Computed values

ZrSn7O16 in P1, no. 1
functional: rigid-ion Morse (force field)
remark: doubtful: the reference from which the result counts may be unsound
ΔE_mix vs. Pbca ZrO2 and Pbca SnO2: 6.807 meV/atom